DFT results

Ag2GeSeS2 in Cmc21, #36 was studied in r2SCANh, where its formation enthalpy equals -0.31 eV/atom.
the TaNi6Al(10-11) surface in P63/mmc, #194 (NSP calculation) was studied in DFT (r2SCAN), where its surface energy per unit area equals 2.71 J m-2.
B_i in ordered CdTe0.8Se0.2 in P3m1, #156 was studied in r2SCAN+rVV10, where its total magnetic moment of the cell with one extra B atom relative to the pristine cell equals 0.00 Bohr magnetons.
the Sc2Zr(401) surface in C2/m, #12 was studied in DFT (r2SCAN), where its work function Φ equals 3.18 eV.
Within r2SCAN+rVV10, V_Se^× in LiInSiSe4 in I-4, #82 is found to have a total magnetic moment change ΔM upon vacancy formation of 0.00 Bohr magnetons.
ordered CaSn0.9375Si0.0625O3 in P-1, #2 was studied in DFT (PBEsol), where its formation enthalpy equals -2.37 eV/atom.
Within r2SCAN+rVV10, GaSiSe in R-3m, #166 is found to have a G of 26 GPa and an elastic modulus (E) of 64 GPa.
Within DFT (r2SCAN), Th3B2N3 in Cmmm, #65 is found to have a cell volume per atom of 14.5 A^3/atom.
Within hybrid DFT (HSE06), K2HgSnTe4 in I-42m is found to have a calculated minimum direct band gap of 1.46 eV and a calculated energy gap including spin-orbit interaction of 1.03 eV.
Within DFT (r2SCAN), Ag2Zn(CO3)2 in R-3, #148 is found to have a formation enthalpy of -1.14 eV/atom.
Rb2CdGeTe4 in I-42m, #121 was studied in DFT (r2SCAN), where its magnetization M equals 0.00 μ_B/atom.
Within DFT (r2SCAN), Sc2SCl2 in R-3m, #166 is found to have a bulk elastic modulus of 24 GPa.